Calculated properties

Task: estimate the r²SCAN + T-matrix and Boltzmann transport result for tungsten incorporated on the carbon sublattice in 3C-SiC in F4̄3m (charge +2, W relaxed off the site, no free-carrier scattering, 1e20 defects/cm³) (remark: this method missed its lab check on dopants that give free carriers; the defect's scattering is probably a little low; may not be converged in the phonon mesh).
Answer: 200 K lattice thermal conductivity 158 W/(m K), 400 K lattice thermal conductivity 114 W/(m K) and 600 K lattice thermal conductivity 89.7 W/(m K)

Task: estimate the transition-state theory on ωB97M-V//r²SCAN+rVV10 result for the reaction N-H* + HfCl4 → N-HfCl3* + HCl on non-crystalline Si₃N₄ with areal densities of 4.3 F and 4.3 NH per square nanometre (1.16 nm² cell, gas at 10 Pa) (remark: r2SCAN+rVV10 missed its lab check on sticking probabilities; its edge-sharing tetrahedra may be unusually reactive; one patch of a glass that a learned potential made; the slab has a lower form; with estimated vibrations).
Answer: log10 of the net rate per site in s⁻¹ at 150 °C, ignoring competing reactions -2.6, log10 of the net rate per site in s⁻¹ at 250 °C, ignoring competing reactions -2.1, log10 of the net rate per site in s⁻¹ at 350 °C, ignoring competing reactions -1.7 and log10 of the net rate per site in s⁻¹ at 450 °C, ignoring competing reactions -1.4

Task: estimate the r²SCAN+rVV10 result for a Ge dangling bond (backed by two Si and one Ge) near the interface of SiO2 on relaxed Si0.5Ge0.5(001) (0.9 Å into the Si0.5Ge0.5 from interface 1, total charge 0, reaction: Ge• + HF → Ge-F + H) (remark: one path at one site in one model; the released atom ends up bonded, not free; not checked against measurements).
Answer: energy change from the isolated neutral dangling bond and gaseous HF to the initial state -0.39 eV, ETS relative to neutral DB + HF(g) 0.81 eV and ΔE(∞), reactants and products each at infinite separation 0.90 eV

Task: estimate the optB88-vdW//rev-vdW-DF2 result for TiI₄* -> TiI₃* + I* on γ-TiAl(110) with Al termination (remark: the same calculation in rev-vdW-DF2 missed its lab check; DFT didn't follow the whole path).
Answer: transition-state energy relative to the gas-phase reactant -0.95 eV

Q: What does r²SCAN+rVV10 give for the etch step *RuOF2 + *F → RuOF3(g) (the Ru is an adatom, and takes F from the terrace) on F-covered Ru(0001) (8.9 F atoms per nm² on the terrace) (1.01 nm² cell) (remark: not checked against measurements)?
A: The Ea is 0.31 eV and the reverse barrier height referenced to the adsorbed products is 0.86 eV.

Q: What does rev-vdW-DF2 give for splitting of chemisorbed SiBr₃I into adsorbed SiBr₂I and a bromine adatom on Si-terminated C54-type TiSi₂(111) (remark: this method missed its lab check)?
A: The transition-state energy relative to the adsorbed reactant is 0.32 eV and the transition-state energy relative to the gas-phase reactant is -0.23 eV.

Q: What does rev-vdW-DF2 give for CH3CN adsorbed on Ni/Si-terminated NiSi(010) (axes b < a < c) (remark: this method missed its lab check on binding energies)?
A: The adsorption Gibbs free energy ΔG_ads(T, p) at T = 200 °C and p = 10 Pa, harmonic approximation is -0.47 eV, the adsorption Gibbs free energy ΔG_ads(T, p) at T = 300 °C and p = 10 Pa, harmonic approximation is -0.22 eV and the adsorption Gibbs free energy ΔG_ads(T, p) at T = 400 °C and p = 10 Pa, harmonic approximation is 0.03 eV.

Q: What does ωB97M-V//r²SCAN+rVV10 give for the etch reaction 1/2 In2O3(s) + 3 HCOOH(g) → In(HCOO)3(g) + 1.5 H2O(g) of In₂O₃ (bulk) in Ia-3 (remark: only r2SCAN+rVV10 has a lab check's verdict)?
A: The overall reaction energy per removed atom is 0.36 eV.

Task: estimate the harmonic transition-state theory on RPBE//rev-vdW-DF2 result for AlHI(a) → AlH(a) + I(a) on RhAl(110)-Al/Rh (remark: a bond is so stretched that an adsorbate may be little more than its pieces).
Answer: log10 kf(200 °C) in s⁻¹ 3.8, log10 kf(300 °C) in s⁻¹ 5.3 and log10 kf(400 °C) in s⁻¹ 6.3

Q: What does r²SCAN ΔSCF give for a substitutional gallium atom paired with a substitutional carbon atom in diamond cubic Si (charge -1, atom: Si with 3 Si at 2.34 to 2.37 Å and 1 Ga at 2.44 Å, 2.4 Å from the defect) (remark: such values missed their lab check; one k-point can split like atoms by about 0.3 eV; the frozen core may make Si's shifts 10 to 20% too large)?
A: The Si 2p core-level shift relative to the perfect crystal is -0.68 eV, the initial-state contribution to the Si 2p core-level shift relative to the perfect crystal is -0.64 eV and the final-state relaxation contribution to the Si 2p BE shift from the perfect-lattice value is -0.04 eV.

Task: estimate the HSE06 on r²SCAN+rVV10 geometries result for orthorhombic Pca21 ZrO₂ in which Y takes 12.5% of the metal sites by filling one adjacent metal plane after another normal to the a axis and 3.12% of the O atoms are removed to balance the charge (stress-free, Zr28Y4O62 cell, uniform polarization reversal through the tetragonal structure) (remark: the polar phase is strongly distorted; includes an atom's hop to another site).
Answer: calculated bandgap (at the transition state) 5.46 eV

Task: estimate the scalar-relativistic ωB97M-V result for an isolated K⁰–Os⁰ atom pair (lowest electronic state found, head-on collision, by centre-of-mass energy) (remark: not checked against measurements; lacks spin-orbit coupling, which matters here).
Answer: apsis of the collision at 1 eV 2.068 Å, apsis of the collision at 3 eV 1.862 Å, apsis of the collision at 10 eV 1.593 Å, apsis of the collision at 30 eV 1.353 Å and apsis of the collision at 100 eV 1.076 Å

Task: estimate the HSE06-D3(BJ)//r²SCAN+rVV10 result for the reaction Cl* + H* → HCl(g) (recombinative desorption; both atoms leave one Ge atom) with both atoms from the first of two neighbouring top atoms that aren't dimerised (GeH-Cl and SnH-H) on otherwise hydrogen-terminated Ge(001) 2x1 surface (2.56 nm² cell) (remark: not checked against measurements).
Answer: energy change of reaction, final state = separated products 1.26 eV, ΔE(ads. products), pre-desorption reaction energy 1.02 eV and desorption energy of the gaseous product 0.24 eV

Q: What does r²SCAN-D4//ωB97X-D3(BJ) give for the gas-phase dissociation AlH2(NEtMe2) → AlH(NEtMe2) + H (remark: not checked against measurements)?
A: The bond dissociation energy at 0 K is 2.73 eV.

Q: What does r²SCAN give for an O atom (bonded to 2 In and 1 Ga; to 3 In and 1 Ga without the defect; 3.33 Å from the defect) at an O vacancy holding one H (charge -1; as H on metal; the missing O was bonded to 3 In and 1 Ga; nearest metals Ga at 1.9 Å, In at 2.6 Å, In at 2.7 Å, In at 3.1 Å and Ga at 3.2 Å) in low-density a-InGaZnO₄ (ρ = 5.53 g/cm³) (remark: not checked against measurements; a learned potential made the glass; metals trap two of the electrons, and in HSE06 such forms are almost never as stable as charge +1; includes a lasting rearrangement of the glass; without the cell's charged background, about 0.2 eV higher per unit of positive charge; with the core hole its sign may differ)?
A: The initial-state oxygen 1s core-electron binding energy minus its mean value in the film without defects is -0.39 eV and the initial-state ΔBE(O 1s) vs. the same atom without the defect is -0.39 eV.

Task: estimate the r²SCAN with HSE06 band edges result for vanadium (V, which isn't a vacancy) on Ti's site in rutile TiO2 in P42/mnm (remark: such peaks were too low in GaN; this method missed its lab check on levels).
Answer: photoluminescence peak energy for radiative recombination of a valence-band hole with the defect in charge state 0 1.04 eV

Task: estimate the ωB97M-V/SMD//B3LYP-D4 result for hydrolysis of the Si–Ge bond in the SiGe cluster model SiH(GeH₃)F-GeH₃ by H2O in aqueous solution (3 further explicit waters, in pure water, associative path) (remark: this method missed its lab check; ωB97M-V's barriers for Ge and SiGe are far above those from measured etch rates).
Answer: gas-phase electronic term ΔE‡_gas of the Gibbs energy of activation at 25 °C 95.2 kJ/mol, continuum solvation contribution to ΔG‡ at 25 °C -65.5 kJ/mol, ΔZPVE term in ΔG‡ (25 °C) 0.2 kJ/mol, thermal enthalpy term in the activation free energy at 25 °C 0.2 kJ/mol and entropic contribution (−TΔS‡) to the Gibbs free energy of activation at 25 °C 42.0 kJ/mol

Q: What does CCSD(T)//ωB97X-D3(BJ) give for electron-impact ion-pair formation from gas-phase Ni(O)H giving NiO⁺ and H⁻ (remark: not checked against measurements; a ground state's spin is unsure)?
A: The thermochemical onset at 0 K is 10.27 eV.

Q: What does r²SCAN give for polar orthorhombic (Pca21) ZrO2 with Y on 6.25% of the cation sites and compensating vacancies on 1.56% of the O sites ((001) film at -3% biaxial strain, one quasi-random Zr30Y2O63 cell, single domain, axis 1 the long one and 3 along the polarization as counted from fluorite) (remark: not checked against measurements)?
A: The piezoelectric stress coefficient e31 is -0.22 C/m², the piezoelectric stress coefficient e32 is -2.07 C/m², the piezoelectric stress coefficient e15 is 0.08 C/m² and the piezoelectric stress coefficient e24 is 0.90 C/m².

Task: estimate the DD-PBE0 result for one N atom replacing one O atom in amorphous In-Ga oxide (In:Ga atomic ratio 1:2) (at an O site originally bonded to Ga at 1.94 Å, Ga at 1.97 Å, In at 2.19 Å, Fermi level at the conduction band minimum, against ½N2 and ½O2) (remark: a learned potential made the glass; not checked against measurements, and a related check on crystals missed; one site in one model).
Answer: E_f (q = +1) 6.40 eV and E_f (q = -1) 3.57 eV

Q: What does PBE0-D3(BJ) give for the gas-phase reaction Pt(dmap)2 + H2O → Pt(OH)(dmap) + Hdmap (dmap: 1-dimethylamino-2-propoxo)?
A: The magnitude of the imaginary frequency at the transition state is 569 cm^-1, the r‡(O···H), breaking is 1.177 Å, the r‡(Pt···O), breaking is 2.487 Å, the forming O-H bond length in the transition state is 1.207 Å and the forming Pt-O bond length in the transition state is 2.487 Å.

Task: estimate the r²SCAN result for an O atom (bonded to 1 In and 3 Zn; 3.87 Å from the defect) at interstitial H (charge -1; as a hydroxyl; nearest metals In at 2.6 Å, In at 2.6 Å, Zn at 2.7 Å, In at 2.7 Å and Zn at 2.7 Å) in amorphous oxide of In and Zn in the atomic ratio 1:1 (remark: such values missed their lab check; a learned potential made the glass; the structure isn't a minimum in HSE06; it may ionize in a larger cell; metals trap two of the electrons, and in HSE06 such forms are almost never as stable as charge +1; includes a lasting rearrangement of the glass).
Answer: ¹⁷O quadrupolar coupling constant C_Q -2.12 MHz and quadrupolar asymmetry 0.61

Task: estimate the one-shot HSE06 on r²SCAN+rVV10 orbitals and geometries result for a free-standing (2̄01) nanosheet of β-Ga₂O₃ (C2/m) containing 6 layers of cations (indexed on a 12.2 × 3.0 × 5.8 Å cell, 2×1 cell, with 2 NH3 taken up on each face per 45 Å² cell) (remark: this method missed its lab check; sensitive to the arrangement of H; the k-mesh can miss a band edge).
Answer: mean bulk-based ionization potential (IP) of the top and bottom surfaces 5.46 eV

Task: estimate the RPBE ΔSCF on r²SCAN+rVV10 geometries result for a surface Mo atom (bonded to O and 10 Mo, and to 2 O of the adsorbate; 1.1 Å below the adsorbate-free surface's top heavy atom) beside reacted acetylacetone (enol) (split into C5H7O2 (on Mo) and H (on Mo)) on 0.5 ML O(3-fold hollow)/Mo(110)-(2×1) (coverage 0.89 per nm²) (remark: its lab check passed, but had no case like this; other products may be lower).
Answer: binding energy Eb of the molybdenum 3d5/2 level with respect to the Fermi energy after calibration to one experimental line 228.37 eV and Mo 3d5/2 CLS relative to the substrate component 0.47 eV